- β-ZrF4(100), reaction Zr* + F* + Al(CH3)3(g) → Zr(CH3)* + AlF(CH3)2(g) at a top Zr atom (originally bonded to 6 F), 1.54 nm² cell: HSE06-D3(BJ)//r2SCAN+rVV10 (remark: not checked against measurements) reaction energy of ligand uptake 0.22 eV
- fluorinated α-Al2O3(0001) with 15.3×10¹⁴ F/cm², reaction Al(OH)2* + F* + H2O(g) → Al(OH)3* + HF(g) at a top Al atom (originally bonded to 3 O and 3 F), 1.37 nm² cell: HSE06-D3(BJ)//r2SCAN+rVV10 (remark: not checked against measurements) reaction energy of ligand uptake 0.26 eV
- fluorinated wurtzite ZnO(10-10), with 11.9 F per nm², reaction Zn* + CH3CN(g) → Zn(CH3CN)* at a top Zn atom (originally bonded to 4 F and 1 O), 1.34 nm² cell: RPBE//r2SCAN+rVV10 (remark: not checked against measurements; the surface is metastable, as it has a lower form) reaction energy of ligand uptake -0.07 eV
- clean m-HfO2(-111), reaction Hf(hfac)3* + Hhfac(g) → Hf(hfac)4* + H* (on O) at a top Hf atom (originally bonded to 6 O), 1.31 nm² cell: ωB97M-V//r2SCAN+rVV10 (remark: not checked against measurements; a state may be metastable; crowded by its periodic images) reaction energy of ligand uptake -1.23 eV
- bare monoclinic HfO2(-111), reaction Hf(OiPr)* + iPrOH(g) → Hf(OiPr)2* + H* (on O) at a top Hf atom (originally bonded to 6 O), 1.31 nm² cell: r2SCAN+rVV10 (remark: not checked against measurements) reaction energy of ligand uptake -1.77 eV
- bare β-Ga2O3(010), reaction Ga(Me2amd)2* + H(Me2amd)(g) → Ga(Me2amd)3* + H* (on O) (Me2amd = N,N'-dimethylacetamidinate) at a top Ga atom (originally bonded to 3 O), 1.37 nm² cell: ωB97M-V//r2SCAN+rVV10 (remark: not checked against measurements; a state may be metastable; crowded by its periodic images; the surface is metastable, as it has a lower form) reaction energy of ligand uptake -1.57 eV
- ZrF4 (β polymorph), (100) surface, reaction Zr(acac)3* + F* + Sn(acac)2(g) → Zr(acac)4* + SnF(acac)(g) at a top Zr atom (originally bonded to 6 F), 1.54 nm² cell: HSE06-D3(BJ)//r2SCAN+rVV10 (remark: not checked against measurements; a state may be metastable; crowded by its periodic images) reaction energy of ligand uptake 0.62 eV
- InF3(01-12), reaction In(OCH3)2* + F* + CH3OH(g) → In(OCH3)3* + HF(g) at a top In atom (originally bonded to 6 F), 1.17 nm² cell: RPBE//r2SCAN+rVV10 (remark: not checked against measurements) reaction energy of ligand uptake 0.71 eV
- fluorinated anatase TiO2(101) at 10.3 F/nm², reaction TiCl* + F* + SiCl4(g) → TiCl2* + SiFCl3(g) at a top Ti atom (originally bonded to 4 O and 2 F), 1.16 nm² cell: ωB97M-V//r2SCAN+rVV10 (remark: not checked against measurements; a state may be metastable) reaction energy of ligand uptake -0.16 eV
- amorphous SiO2 with 1.4 free OH per nm², reaction Si* + CH3COOH(g) → Si(CH3COO)* + H* (on O) at a top Si atom (originally bonded to 4 O), 1.45 nm² cell: RPBE//r2SCAN+rVV10 (remark: not checked against measurements; one patch of a glass that a learned potential made; the site is in a strained three-membered ring; the surface is metastable, as it has a lower form) reaction energy of ligand uptake -0.81 eV
- SnF4(001), reaction Sn(CH3)2* + F* + Al(CH3)3(g) → Sn(CH3)3* + AlF(CH3)2(g) at a top Sn atom (originally bonded to 6 F), 1.65 nm² cell: rev-vdW-DF2//r2SCAN+rVV10 (remark: not checked against measurements; a state may be metastable) reaction energy of ligand uptake -0.96 eV
- α-AlF3(01-12) with a single AlF3 ad-unit, reaction Al(C2H5)* + F* + Zn(C2H5)2(g) → Al(C2H5)2* + ZnF(C2H5)(g) at the added Al atom (originally bonded to 5 F), 1.92 nm² cell: rev-vdW-DF2//r2SCAN+rVV10 (remark: not checked against measurements; a state may be metastable) reaction energy of ligand uptake 1.00 eV
- MnCl2(10-14), reaction Mn* + PMe3(g) → Mn(PMe3)* at a top Mn atom (originally bonded to 5 Cl), 1.58 nm² cell: RPBE//r2SCAN+rVV10 (remark: not checked against measurements) reaction energy of ligand uptake -0.51 eV
- CaF2(111) slab, reaction Ca(acac)* + F* + Sn(acac)2(g) → Ca(acac)2* + SnF(acac)(g) at a top Ca atom (originally bonded to 7 F), 1.52 nm² cell: r2SCAN+rVV10 (remark: not checked against measurements; crowded by its periodic images) reaction energy of ligand uptake 0.13 eV
- six-coordinated surface site of ScF3(100), reaction ScCl* + F* + HCl(g) → ScCl2* + HF(g) at a top Sc atom (originally bonded to 6 F), 1.62 nm² cell: rev-vdW-DF2//r2SCAN+rVV10 (remark: not checked against measurements) reaction energy of ligand uptake 0.21 eV
- MgCl2(10-14) slab, reaction Mg(acac)* + Cl* + Hacac(g) → Mg(acac)2* + HCl(g) at a top Mg atom (originally bonded to 5 Cl), 1.56 nm² cell: rev-vdW-DF2//r2SCAN+rVV10 (remark: not checked against measurements) reaction energy of ligand uptake -0.20 eV
- amorphous HfOF2, reaction Hf* + F* + Al(CH3)3(g) → Hf(CH3)* + AlF(CH3)2(g) at a top Hf atom (originally bonded to 6 F), 1.39 nm² cell: ωB97M-V//r2SCAN+rVV10 (remark: not checked against measurements; one site of one small amorphous model) reaction energy of ligand uptake 0.20 eV
- AlOF in the amorphous phase, reaction AlI2* + F* + SiI4(g) → AlI3* + SiFI3(g) at a top Al atom (originally bonded to 4 F and 2 O), in a rebuilt form of the surface, 1.39 nm² cell: HSE06-D3(BJ)//r2SCAN+rVV10 (remark: not checked against measurements; a state may be metastable; one site of one small amorphous model) reaction energy of ligand uptake 0.89 eV
- CoCl2(10-14), reaction Co* + NH3(g) → Co(NH3)* at a top Co atom (originally bonded to 5 Cl), 1.49 nm² cell: rev-vdW-DF2//r2SCAN+rVV10 (remark: not checked against measurements) reaction energy of ligand uptake -1.02 eV
- GaN(0001), with three Cl for every four top Ga atoms, reaction Ga* + Cl* + Hhfac(g) → Ga(hfac)* + HCl(g) at a top Ga atom (originally bonded to 3 N and 2 Cl), 1.05 nm² cell: HSE06-D3(BJ)//r2SCAN+rVV10 (remark: not checked against measurements; the polar slab has an unscreened field) reaction energy of ligand uptake 0.47 eV
- LaF3(0001) slab, reaction La* + F* + HCOOH(g) → La(HCOO)* + HF(g) at a top La atom (originally bonded to 9 F), 1.33 nm² cell: ωB97M-V//r2SCAN+rVV10 (remark: not checked against measurements) reaction energy of ligand uptake -0.06 eV
- HfF4(100) slab, reaction Hf* + THF(g) → Hf(THF)* at a top Hf atom (originally bonded to 6 F), 1.52 nm² cell: r2SCAN+rVV10 (remark: not checked against measurements) reaction energy of ligand uptake -1.79 eV
- (01-12) surface of GaF3 with one extra GaF3 unit, reaction GaCl* + F* + SiCl4(g) → GaCl2* + SiFCl3(g) at the added Ga atom (originally bonded to 6 F), 2.01 nm² cell: r2SCAN+rVV10 (remark: not checked against measurements) reaction energy of ligand uptake -0.68 eV
- α-PdCl2 (110) surface, reaction Pd* + Cl* + Hacac(g) → Pd(acac)* + HCl(g) at a top Pd atom (originally bonded to 4 Cl), 1.55 nm² cell: HSE06-D3(BJ)//r2SCAN+rVV10 (remark: not checked against measurements; a state may be metastable) reaction energy of ligand uptake 1.23 eV
- SrF2(111) slab, reaction Sr(acac)* + F* + Hacac(g) → Sr(acac)2* + HF(g) at a top Sr atom (originally bonded to 7 F), 1.29 nm² cell: HSE06-D3(BJ)//r2SCAN+rVV10 (remark: not checked against measurements; crowded by its periodic images) reaction energy of ligand uptake 0.19 eV